Within HSE12s, GaLaPd₄ (space group Cmmm, no. 65) is found to have an electronic density of states near the Fermi level (within about 0.4 eV) of 0.291 states/eV per atom, a G_Hill of 41.72 GPa, a Young's modulus E in the Hill approximation of 112.7 GPa and a VRH Poisson's ratio of 0.350.
The neutral point defect V_Zr (14-fold site) in As₂RhZr₆ (space group P31m, no. 157) (27-atom simulation cell) was studied in r2SCAN+D3(BJ), where its electronic density of states near the Fermi level (within about 0.4 eV) equals 0.748 states/eV per atom.
Within DFT-HSE06, Y4P3Se (space group I4/mmm) is found to have an electronic density of states near the Fermi level (within about 0.4 eV) of 0.198 states/eV per atom.
The neutral point defect Vac_V (4-fold site) in Al₂Mn₂V₃ (space group R3̄m, no. 166) (28-atom simulation cell) was studied in MGGAC (remark: doubtful), where its electronic density of states near the Fermi level (within about 0.4 eV) equals 0.529 states/eV per atom and its largest local spin magnetic moment μ_spin equals 3.460 μB.